DFT results

Within r2SCAN shifted to the HSE06 gap, GaAs3O9 (Cc, monoclinic) is found to have a refractive index at long wavelengths of 1.75, an electronic permittivity of 3.06, a refractive index at 589 nm of 1.77, a birefringence at long wavelengths of 0.033, a birefringence at 589 nm of 0.034 and a Abbe number of 42.
Within r2SCAN+rVV10 shifted to the HSE06 gap, Ca3Te2Se (P-3m1, trigonal) is found to have a calculated onset above band gap of 1.08 eV, an onset of direct absorption at 10 per μm of 3.61 eV, a direct absorption at 589 nm of 0.00 per μm and an efficiency of an ideal solar cell 0.5 μm thick by direct absorption of 1.2 %.
K4LiPu3O12 (Im-3m) was studied in r2SCAN meta-GGA, where its nearest neighbours (Pu–O) equals 1.87 Å, its nearest neighbours (Li–O) equals 2.36 Å and its nearest neighbours (K–O) equals 2.99 Å.
Within r2SCAN+rVV10, C2H13NO12Se2U (P-1) is found to have an electrons per atom (filled shells, U 5f) of 2.6, a band centre from the valence band top (filled shells, U 5f) of -1.32 eV, an electrons per atom (filled shells, C 2p) of 3.1, a band centre from the valence band top (filled shells, C 2p) of -3.16 eV, an electrons per atom (filled shells, O 2p) of 4.8 and a band centre from the valence band top (filled shells, O 2p) of -2.41 eV.
Within r2SCAN+rVV10, IrV2Se6 (P-1) is found to have a states at Fermi level with spin-orbit coupling of 0.26 per eV per atom.
Within r2SCAN meta-GGA, AuRbC2 (P4/mmm, tetragonal) is found to have a calculated least direct gap of 2.34 eV and a calculated band gap with spin-orbit coupling of 1.85 eV.
Within r2SCAN+rVV10, C11H15CrN2O10 (C2/c, monoclinic) is found to have a mean Bader charge (N) of -1.33 e, a mean Bader charge (H) of 0.27 e, a mean Bader charge (Cr) of 1.91 e, a mean Bader charge (C) of 0.83 e and a mean Bader charge (O) of -1.24 e.
Within r2SCAN meta-GGA, GaAgRhLa2 (P2_1/m, monoclinic) is found to have a colour CIELAB (L*) of 78, a colour CIELAB (a*) of 0.00, a colour CIELAB (b*) of 4 and a colour CIELAB (C*) of 4.
GaY6Te5 (C2/m, monoclinic) was studied in r2SCAN+rVV10, where its interband ε2 (3 eV) equals 4.8 and its interband ε2 (5 eV) equals 8.0.
Within r2SCAN meta-GGA, LaIr2Sn2 (I4/mmm) is found to have a nearest neighbours (Ir–Ir) of 2.50 Å, a nearest neighbours (Ir–Sn) of 2.70 Å and a nearest neighbours (La–Ir) of 3.41 Å.
Within r2SCAN meta-GGA, Zn3Ir2Sr2 (C2/m, monoclinic) is found to have a colour CIELAB (L*) of 78, a colour CIELAB (a*) of -1, a colour CIELAB (b*) of 8 and a colour CIELAB (C*) of 8.
Within r2SCAN meta-GGA, NiCaAs2 (I4/mmm, tetragonal) is found to have an interband ε2 (3 eV) of 4.9 and an interband ε2 (5 eV) of 6.1.
Within r2SCAN meta-GGA, TbTiGe (P4/nmm) is found to have an electrons per atom (filled shells, Tb 5d) of 2.1, a band centre from the Fermi level (filled shells, Tb 5d) of -1.77 eV, an electrons per atom (filled shells, Ti 3d) of 2.8, a band centre from the Fermi level (filled shells, Ti 3d) of -1.29 eV, an electrons per atom (filled shells, Ge 4s) of 1.4 and a band centre from the Fermi level (filled shells, Ge 4s) of -8.54 eV.
Within r2SCAN+SOC, C7H5NO5Sr (P-1, triclinic) is found to have a valence spin splitting of 0.00 meV, a valence spin splitting coefficient α of 0.00 eV Å, a conduction spin splitting of 0.00 meV and a conduction spin splitting coefficient α of 0.00 eV Å.
InLa2Rb3S6 (C2/m, monoclinic) was studied in r2SCAN+rVV10, where its hole mass (at 4° from a) equals 2.2 m_e, its hole mass (along b) equals 2.4 m_e and its hole mass (at 4° from the normal to the ab plane) equals 5.3 m_e.
Zn2P2S6 (zinc hexathiohypodiphosphate) (P-1, triclinic) was studied in r2SCAN+rVV10, where its electron mass within layers equals 0.67 m_e, its electron density of states mass equals 1.6 m_e, its effective density of conduction states at 300 K equals 4.9e+19 per cm³, its distance to the next conduction band equals 0.06 eV, its hole mass equals 1.1 m_e and its hole mass within layers equals 1.1 m_e.
Within r2SCAN+U, MgFe2NbO6 (P1) is found to have a hole mass (at 20° from [110]) of 25 m_e.
Within r2SCAN+rVV10, C14H14Br2N4Pb (P2/c, monoclinic) is found to have a mean Bader basin volume (Pb) of 24.5 Å³, a mean Bader basin volume (C) of 10.4 Å³, a mean Bader basin volume (N) of 15.4 Å³, a mean Bader basin volume (H) of 6.6 Å³ and a mean Bader basin volume (Br) of 40.0 Å³.
ordered In0.5Al0.5Se (I4/mcm, tetragonal) was studied in r2SCAN+rVV10, where its permittivity at 633 nm (ε1) equals 7.4 and its permittivity at 633 nm (ε2) equals 2.7.
Within r2SCAN meta-GGA, KThO5As (C2/c, monoclinic) is found to have a volume of 17.4 Å³ per atom.
InY2 (P6_3/mmc, hexagonal) was studied in r2SCAN meta-GGA, where its mean Bader basin volume (Y) equals 20.7 Å³ and its mean Bader basin volume (In) equals 43.8 Å³.
UZrSe4 (C2/m) was studied in r2SCAN+rVV10, where its calculated whole band gap of the insulating spin equals 1.42 eV.
Within r2SCAN meta-GGA, RhTa (P4/mmm, tetragonal) is found to have a mean Bader charge (Ta) of 1.08 e and a mean Bader charge (Rh) of -1.08 e.
MnK2Si4O10 (P-1, triclinic) was studied in r2SCAN+U, where its electron density of states mass equals 0.32 m_e, its effective density of conduction states at 300 K equals 4.6e+18 per cm³, its distance to the next conduction band of its spin equals 1.73 eV, its distance to the conduction bottom of the other spin equals 0.14 eV, its hole mass equals 29 m_e and its hole density of states mass equals 8.0 m_e.